DFT results

According to HSE06-D3//r2SCAN+rVV10, CoCp2 adsorbed on bare Ge(100), with buckled dimers (p(2×2)) (adsorbed as the whole molecule, 0.78 per square nanometre) (remark: the same calculation in r2SCAN+rVV10 missed its lab check; partly dissociated, with a bond stretched by over 18%; a dense layer's value rather than a lone molecule's) has a binding energy to the surface (negative if bound) of -1.51 eV.